Computed values

Q: What does DFT-PBE give for ScIrGa (space group Pnma) (element: Sc)?
A: The field gradient Vzz at Sc is 1.45 10²¹ V/m², the asymmetry η of the gradient at Sc is 0.30, the quadrupole coupling of ⁴⁵Sc is 7.70 MHz and the frequency of ⁴⁵Sc's highest NQR line is 1.64 MHz.